First-principles data

r2SCAN+U predicts that Cr2MgO9P2 (Pnma, no. 62) has a modulus of elasticity in shear of 56 GPa and a Young's modulus of 139 GPa.
r2SCAN meta-GGA predicts that BeS (P63mc, no. 186) has a modulus of elasticity in shear of 70 GPa and a Young's modulus of 169 GPa.
r2SCAN+rVV10 predicts that Mg(OH)Br (P63mc) has a modulus of elasticity in shear of 27 GPa and a Young's modulus of 68 GPa.
r2SCAN+rVV10 gives CdSb2 (Pna21, no. 33) a modulus of elasticity in shear of 16 GPa and a Young's modulus of 43 GPa.
r2SCAN meta-GGA gives IrOsRe6 (Pmm2, no. 25) a modulus of elasticity in shear of 221 GPa and a Young's modulus of 561 GPa.
r2SCAN+rVV10 gives As4CaLi2Na3NbNi (P1, no. 1) a modulus of elasticity in shear of 29 GPa and a Young's modulus of 73 GPa.
r2SCAN meta-GGA predicts that HfO6Pb2Ti (P21/c, no. 14) has a modulus of elasticity in shear of 78 GPa and a Young's modulus of 192 GPa.
r2SCAN meta-GGA gives NaZnSb (Pbca) a modulus of elasticity in shear of 29 GPa and a Young's modulus of 71 GPa.
r2SCAN meta-GGA gives GaP (P63/mmc, no. 194) a modulus of elasticity in shear of 32 GPa and a Young's modulus of 87 GPa. In the lab, GaP (F-43m) shows a shear modulus of 56.5 GPa and a Young's modulus of 140 GPa.
r2SCAN+rVV10 predicts that Cd3HgSe4 (Pmn21, no. 31) has a modulus of elasticity in shear of 14 GPa and a Young's modulus of 37 GPa.
r2SCAN meta-GGA predicts that beta-Pt2Si has a modulus of elasticity in shear of 32 GPa and a Young's modulus of 92 GPa.
r2SCAN meta-GGA gives Ca3O4Y (R-3m, no. 166) a modulus of elasticity in shear of 85 GPa and a Young's modulus of 208 GPa.
r2SCAN+rVV10 predicts that AsCoTe (P21/c, no. 14) has a modulus of elasticity in shear of 86 GPa and a Young's modulus of 207 GPa.
r2SCAN+U gives Li2NiO2 (P-3m1) a modulus of elasticity in shear of 83 GPa and a Young's modulus of 206 GPa.
r2SCAN+rVV10 predicts that Ge3I2Se2 (R-3m, no. 166) has a modulus of elasticity in shear of 19 GPa and a Young's modulus of 48 GPa.
r2SCAN meta-GGA predicts that AlC2Ta (I-42d, no. 122) has a modulus of elasticity in shear of 74 GPa and a Young's modulus of 195 GPa.
r2SCAN meta-GGA predicts that AgHgInS3SeZn (P1, no. 1) has a modulus of elasticity in shear of 18 GPa and a Young's modulus of 50 GPa.
r2SCAN meta-GGA gives FKO10V4 (Cmc21, no. 36) a modulus of elasticity in shear of 30 GPa and a Young's modulus of 72 GPa.
r2SCAN+rVV10 predicts that Cd4K10S17Si4 (R3c, no. 161) has a modulus of elasticity in shear of 6 GPa and a Young's modulus of 17 GPa.
r2SCAN+rVV10 gives CsTi3Bi5 (P6/mmm) a modulus of elasticity in shear of 18 GPa and a Young's modulus of 44 GPa.
r2SCAN meta-GGA predicts that Al3Na2O6Pt (R-3m, no. 166) has a modulus of elasticity in shear of 109 GPa and a Young's modulus of 271 GPa.
r2SCAN+rVV10 predicts that PbTe3Tl4 (I4/mcm, no. 140) has a modulus of elasticity in shear of 18 GPa and a Young's modulus of 46 GPa.
r2SCAN+U predicts that O8V2W (P212121, no. 19) has a modulus of elasticity in shear of 44 GPa and a Young's modulus of 96 GPa.
r2SCAN meta-GGA gives Cl2SSc2 (P-3m1, no. 164) a modulus of elasticity in shear of 12 GPa and a Young's modulus of 32 GPa.